| Crystal | Space group | Case | Theory | Result |
|---|---|---|---|---|
| β-magnesium sulfate | - | - | HSE06 | theoretical Eg 7.81 eV |
| Gd2Ti2O5Se2 | I4/mmm, tetragonal | - | HSE06 | theoretical Eg 1.27 eV |
| SrHgTe2 | I4/mcm, tetragonal | - | r²SCAN+rVV10 | theoretical Eg 0.83 eV |
| LaPbGe | Cmcm, orthorhombic | (010) slab | r2SCAN | surface energy σ 0.62 J m⁻² |
| SrB5C2N2H3 | Cmc21 | - | HSE06 | theoretical Eg 2.47 eV |
| Mg4MnRh6P6 | Im-3m, cubic | - | PBEsol | heat of formation -0.78 eV per atom |
| KAuIn3Pb | Cmcm, orthorhombic | - | r2SCAN | magnetic moment 0.00 μB/atom |
| GdCuO2 | R-3m, rhombohedral | - | HSE06 | magnetic moment 0.00 μB/atom |